Computed values

rhombohedral Cu19Sn20I (R-3m) by r2SCAN+rVV10 → atomic volume 19.1 A^3/atom